Calculated properties

Hf2Si3C5 in P3m1, N substituting for C (site 5 of 5), 1 in 15 by GGA-PBE (remark: doubtful: it includes the strain energy of another functional's geometry) -> substitution energy -0.66 eV